Computed values

* Ba₂LaNbO₆ (C2/m), applied [010]–[100] shear of +1.5%: TPSS computed minimum direct band gap 3.361 eV
* Mg₂Al₂Se₅ (P3̄m1), applied [11̄00]–[0001] shear of +1.5%: HSE06+D3 computed minimum direct band gap 2.202 eV, directionally averaged hole effective mass (harmonic mean) 0.663 m₀, E(ε) − E(0) 0.117 meV per atom, shear stress τ 0.116 GPa
* Co6NiTa2V2 (P3m1): rMS-RPBEl mean density of states in a window of roughly ±0.4 eV centred on EF 0.894 states/eV per atom
* CoAuIn (Imma): DFT-PBEsol mean atomic volume 18.0 Å³/atom
* TaMo3Se7Te (P3m1): DFT (LDA) computed energy gap 0.00 eV
* TaMoAuAl₅ (Pmm2), +0.5% biaxial strain parallel to (100): CHGNet 0.3.0 (machine-learned potential) (remark: doubtful: it relaxed to a cell whose proportions differ from the given one's by over 8%) mean atomic volume 15.9 Å³/atom
* Mg₄ZnCdO₆ (C2): DFT (r2SCAN) mean atomic volume 10.1 Å³/atom
* Ca₂Pt₄AgSb₃ (P4̄m2): HISS+SOC (remark: doubtful) mean density of states in a window of roughly ±0.2 eV centred on EF 0.295 states/eV per atom
* BiSb₃Te₆ (C2/m), C2/m ordered phase, 47% dissimilar pairs: DFT-PBEsol mean atomic volume 31.0 Å³/atom
* MgGa₂SnN₄ (Fmm2): DFT-PBEsol median photon energy hν for optical transitions 6.282 eV
* InAlTe₂ (R3̄m): DFT (LDA) mean density of states in a window of roughly ±0.2 eV centred on EF 0.197 states/eV per atom, mean Fermi velocity ⟨vF⟩ 6.822 10⁵ m/s
* ScTaMoIr (F4̄3m): PET-OMat-S (machine-learned potential) lowest q = 0 optical phonon frequency ν_opt (minus sign if imaginary) 136.9 cm^-1